Computed values

Within HSE, Y₂PtSe (yttrium platinum selenide) (space group Cmcm) is found to have a calculated band gap of 0.0 eV. A (101) slab of ScCoGe (scandium cobalt germanide) (space group Pnma) was studied in RPBE (remark: on (101), O next to Co and Sc, H to Co), where its energy of H2O's fragments side by side in RPBE equals -2.49 eV. Zr₈N₇ (zirconium nitride) (space group C2/m) was studied in the RPA on formation and cohesion (on r2SCAN's orbitals), where its cohesive energy by the RPA equals 7.14 eV per atom. NaTe (sodium telluride) (space group Pbcn) was studied in r2SCAN+rVV10, where its shear modulus equals 13 GPa and its Young's modulus equals 33 GPa. intermetallic Li₂Mg₆Cu (space group P3̄m1) was studied in r²SCAN, where its formation energy equals 0.0 eV per atom. Within r2SCAN+U, the (110) NiAs₂O₄ surface (space group P4₂/mbc) is found to have an ionization potential of 6.2 eV. Within r2SCAN+U, ZnNiSi₂O₆ (space group Pbca) is found to have a shear modulus of 64 GPa and a Young's modulus of 154 GPa. Within r²SCAN, a (130) slab of Hf₂ZrGaN (hafnium zirconium gallium nitride) (space group Cmcm) is found to have a surface energy of 1.9 J/m². Within r²SCAN, MgSnF6 (space group R-3) is found to have a volume of 13 Å³ per atom. Within r²SCAN, a (113̄) slab of ZrNi₃Si₂ (zirconium nickel silicide) (space group C2/m) (remark: on (11−3), O next to Zr, H to Ni and Zr) is found to have a barrier to splitting adsorbed H2O in r2SCAN of 0.48 eV, an energy of H2O's fragments side by side in r2SCAN of -1.83 eV and a transition-state energy for splitting H2O in r2SCAN of -0.607 eV. Within r2SCAN+U, MgMn₂Mo₃O₁₂ (magnesium manganese molybdenum oxide) (space group P2/c) is found to have a density of 5.03 g/cm³ and an energy above competing phases of 2 meV/atom. ScGeTe₃ (space group P2₁/m) was studied in r2SCAN+rVV10, where its shear modulus equals 10 GPa and its Young's modulus equals 27 GPa. Ta₁₁NiSi₂₄ (tantalum nickel silicide) (space group C2) was studied in r²SCAN, where its formation energy equals -0.4 eV per atom. Within r²SCAN, Zn₂HfO₄ (zinc hafnium oxide) (space group P4₁22) is found to have a formation energy of -2.5 eV per atom. Within HSE, In₂Ti₂O₇ (indium titanium oxide) (space group Fd3̄m) is found to have a formation energy of -2.4 eV per atom. Within r2SCAN+rVV10, the (001) InAsTe₃ surface (space group P2₁/c) is found to have an ionization potential of 5.0 eV. intermetallic Pa₂AuZn₃ (space group Fmmm) was studied in r²SCAN, where its net magnetic moment equals 0.3 μB per atom. Within r²SCAN, ZrBe (space group Pm-3m) is found to have a net magnetic moment of 0.0 μB per atom. Within GGA-PBEsol, intermetallic Ca₃Pt₂Ga (space group Fd3̄m) is found to have a bulk modulus of 68 GPa. Within r2SCAN+rVV10, CaSn₂As₂ (calcium tin arsenide) (space group R3̄m) is found to have a bulk modulus of 50 GPa. Within r²SCAN, the (0001) intermetallic RuIr surface (space group P6̄m2) is found to have an adsorption energy of H2O by r2SCAN of -0.61 eV, an adsorption energy of NH3 by r2SCAN of -1.14 eV and an adsorption energy of H2O less that of NH3 by r2SCAN of 0.537 eV. BiGa7Ti8F48 (space group P-1) was studied in r2SCAN+U (remark: the magnetic order is undecided), where its net magnetic moment equals 0.1 μB per atom. Within r²SCAN, intermetallic Zr₂CuAl₅ (space group Pbam) is found to have a bulk modulus of 116 GPa. An interstitial gallium atom in monoclinic As₂Te₃ was studied in the study of a defect (r2SCAN+rVV10, against HSE06's band edges), where its defect's formation energy in mid-gap, under the growth that favours it equals 1.66 eV and its interstitial's formation energy in mid-gap, from its element equals 0.68 eV. An interstitial helium atom in Ti₂In₂N (titanium indium nitride) (space group R3̄m) was studied in r²SCAN, where its binding energy of one added He atom equals -2.40 eV, its volume that one added He atom takes up equals 7.9 Å³ and its change of the cell's net moment with one He atom added equals 0.00 μB. scheelite-type KIO₄ was studied in HSE, where its calculated band gap equals 4.6 eV. Ba₂In₂O₅ (barium indium oxide) (space group Ima2) (gap: G0W0, wavelength: 589, thickness: 500) was studied in r2SCAN with independent particles and G0W0's gap, where absorption reaches 1 per μm (remark: 0.80 eV above the gap), where its photon energy at which absorption reaches 1 per μm equals 3.37 eV. Within HSE, Pb₅ZrTi₄O₁₅ (lead zirconium titanium oxide) (space group Cmm2) is found to have a calculated band gap of 3.3 eV. TaGe₂ (tantalum germanide) (space group P6₂22) was studied in GGA-PBEsol, where its shear modulus equals 116 GPa and its Young's modulus equals 283 GPa. BiSe₂ (bismuth selenide) (space group C2/m) was studied in QSGW, where its least direct gap by QSGW equals 1.48 eV. The (100) surface of zinc-blende GaBi (space group F-43m) was studied in RPBE, where its surface energy equals 0.3 J/m². Ti₃GeO₈ (space group Immm) was studied in HSEsol, where its calculated least direct gap equals 3.10 eV, its density equals 4.84 g/cm³ and its energy above competing phases equals 38 meV/atom.